- Ba2O [R-3m, #166], spin polarisation off: HSE06 calculated band gap Eg 0.0 eV
- YTlSn [I41/amd]: r2SCAN+rVV10 net magnetization 0.0 μB per atom
- ordered Mg0.5Zn0.5Se0.5S0.5 [P3m1, #156]: Meep, on r2SCAN with the gap of HSE06 metalens zone efficiency at 633 nm 43.9 %
- ternary skutterudite Ge3Ir2Se3 [R-3, #148]: r2SCAN calculated density 8.73 g/cm³, decomposition energy (negative if stable) -84 meV per atom, cohesive energy Ec 4.71 eV/atom; vs experiment: IrGe1.5Se1.5 (alloy, skutterudite-type): density 8.89 g/cm³ (298 K, X-ray diffraction)
- ordered CdSe0.75S0.25 [Pmn2_1, #31]: r2SCAN atomic volume 28 Å^3/atom
- Ag4Te5S [Pmmn], (201) surface: r2SCAN work function 5.2 eV
- Bi4CdSe7 [P21/m]: r2SCAN+rVV10 bulk modulus B 40 GPa
- CdSiN2 [I-42d, #122]: r2SCAN shear modulus G 96 GPa, modulus of elasticity in tension 247 GPa
- BaCdSbP [I4/mmm]: r2SCAN+rVV10 bulk modulus B 48 GPa
- Ti2ZnN [Cmcm], (010) surface: r2SCAN+rVV10 specific surface energy 2.0 J/m2
- orthorhombic VO5S: the spin-polarised Bethe-Salpeter equation (on G0W0's levels from HSE06) lowest ligand-field (d→d) transition energy in the Bethe-Salpeter approach 1.22 eV
- Cu2GaBS4 [I-4]: HSE06 calculated band gap Eg 3.1 eV
- TaSc4N5 [C2/m, #12]: r2SCAN with the coupling to phonons electronic heat capacity coefficient γel (r2SCAN functional) 6.82 mJ/(mol K²)
- (100)-oriented ordered Mg0.5Cd0.5Te surface [P-4m2, #115]: r2SCAN+rVV10 specific surface energy 0.4 J/m2
- Mg3Si9B36C [R3m, #160]: TASK calculated smallest vertical gap minus fundamental gap at the TASK level 0.00 eV
- InZnAg3 [P2_1/m, #11]: r2SCAN formation energy from the elements 0.0 eV/atom